Calculated properties

[r²SCAN] tetragonal MnTi₅ in P4/mmm: electronic density of states at the Fermi level N(E_F) = 1.00 per eV per atom
[HSE] monoclinic C₄H₆DyFO₆ in C2/m (remark: 4f levels left out): theoretical minimum direct band gap = 6.72 eV
[r²SCAN] Ti2Rh5Au in Pbam: average net Bader charge per Ti atom = 1.57 e, average net Bader charge per Rh atom = -0.48 e, average net Bader charge per Au atom = -0.73 e
[r²SCAN] Y2ZrRhPt2Zn3 in Amm2 (remark: metallic, and in good metals electrons carry most of the heat): Pugh's ductility index (B/G) = 3.61, v_l = 4.15 km s⁻¹, transverse elastic wave velocity v_t = 1.86 km s⁻¹, mean sound velocity v_m = 2.10 km s⁻¹, Θ_D = 236 K, theoretical minimum κ_L = 0.62 W m-1 K-1
[r²SCAN] tetragonal Zn₂CoMg in I4/mmm: σ_abs/V for a small spherical nanoparticle in water at λ = 400–700 nm = 10 μm²/μm³, σ_abs/V for a small spherical nanoparticle in water at λ = 700–1350 nm = 4.3 μm²/μm³
[r2SCAN+U] CuCr2WO8 in Cmmm: closest Cr–O contact distance = 1.87 angstrom, closest W–O contact distance = 1.90 angstrom, closest Cu–O contact distance = 1.99 angstrom
[r²SCAN] La2NiPdCu in P21/m: cell volume per atom = 22 Å^3/atom
[r2SCAN+rVV10] monoclinic Re₂SCl₁₂ in P2₁/m: effective mass of electrons = 24.00 m₀
[r2SCAN+U] Ni2Rh3O8 in C2/m: bulk modulus B = 143 GPa
[r²SCAN] monoclinic SnBi₂F₈ in C2/m: E_above_hull = 74 meV per atom, cohesive energy per atom = 3.83 eV per atom, D_calc = 7.21 g cm⁻³, formation energy with SOC = -2.366 eV per atom
[r2SCAN+rVV10] trigonal PtAgCsBr₆ in P312: E(VB) − E(VB−1) = 0.00 eV
[r²SCAN] ScLiSi₂O₆ clinopyroxene in C2/c: bulk modulus B = 112 GPa [lab value: bulk modulus = 111 GPa (clinopyroxene HT-C2/c)]
[HSE] K3Y(BO3)2 in P-3m1: theoretical energy gap = 4.6 eV
[r²SCAN] La2Rh2In in P4/mbm: imaginary part of the dielectric constant due to interband transitions at 0.5 eV = 90, imaginary part of the dielectric constant due to interband transitions at 0.75 eV = 54, imaginary part of the dielectric constant due to interband transitions at 1 eV = 42, imaginary part of the dielectric constant due to interband transitions at 1.25 eV = 33, imaginary part of the dielectric constant due to interband transitions at 1.5 eV = 29, imaginary part of the dielectric constant due to interband transitions at 2 eV = 20
[r2SCAN+U] triclinic Ti₂K₅F₁₂ in P1: net spin moment = 0.1 μ_B/atom
[r²SCAN] orthorhombic Al₃WNb₁₂ in Pmmm: E_f = -0.2 eV per atom